First-principles data

Compound & Symmetry & Case & Method & Remark & Result \\
\hline
Na₄P₂Ra & R-3m & uniaxial [1-100] strain of -2% & r2SCAN & - & theoretical bandgap 1.2 eV \\
Sr2PdPtO6 & P312 & - & r2SCAN & - & volume per atom 15 Å^3/atom \\
Mg₂OS₃Sn & Cm & applied [001]–[010] shear of +1.8% & HSE06 & - & lowest q = 0 optical phonon frequency ν_opt (minus sign if imaginary) 85.00 cm^-1 \\
LiORb & P4/nmm & lattice fixed to that of KLiO & LDA & - & theoretical bandgap 3.1 eV \\
GaO₆V₃ & R3 & - & r2SCAN & - & volume per atom 10 Å^3/atom \\
Ge₇S₃Se₄ & R3m & - & PBEsol0 & - & volume per atom 21 Å^3/atom \\
Cl₄KO₂RbRu & I-4m2 & - & PBEsol & doubtful & CBM effective mass 9.32 m_e \\
Ag₂Al₂Mg & C2/m & biaxially strained by +3.6% in the (001) plane & HSE06 & - & electronic DOS in a window of about ±0.2 eV centered on the Fermi energy 0.197 states/eV per atom; average in-plane stress (σ_xx + σ_yy)/2 (tensile > 0) 4.219 GPa \\
Sr2Ag2AsPO8 & Amm2 & +1% uniaxial strain along [010] & r2SCAN & - & lowest q = 0 optical phonon frequency ν_opt (minus sign if imaginary) 33.82 cm^-1; mean high-frequency relative permittivity 3.285; long-wavelength refractive index n_∞ averaged over polarisation directions 1.813 \\
AlGa₄MgNi₆ & I4/mmm & - & BLYP & - & electronic DOS in a window of about ±0.4 eV centered on the Fermi energy 0.491 states/eV per atom \\
Cd5HgSSe5 & R3 & - & r2SCAN & - & a-axis lattice constant 7.471 Å; lattice parameter c 21.12 Å; crystal density 5.805 g/cm^3; average nearest-neighbor distance 2.611 Å \\
F₆In₂Zr & C2/m & uniaxial [100] strain of +1% & r2SCAN+SOC & - & strain energy per atom 0.222 meV/atom; uniaxial tensile stress (negative in compression) 0.376 GPa \\
Al₇As₄PSb₂ & R3m & - & r2SCAN & without LO-TO splitting & top zone-centre optical mode 438 cm^-1 \\
In₄NiPd & P4/mmm & - & r2SCAN+rVV10 & - & volume per atom 20 Å^3/atom \\
ordered Ba₀.₅Ca₀.₅Te & P4/mmm & - & BLYP & - & formation energy per atom -1.9 eV per atom \\
GaIn₃N₃Sb & Pmm2 & - & HSE06 & - & bulk modulus B_0 96 GPa \\